{"formula": "SrCa2Cr3Ni3P6", "sg": "F222", "xc": "CHGNet 0.3.0 (machine-learned potential)", "V/N [Å^3/atom]": 16.6}
{"formula": "TaGe", "sg": "P213", "xc": "MACE-MPA-0 (machine-learned potential)", "V/N [Å^3/atom]": 16.6}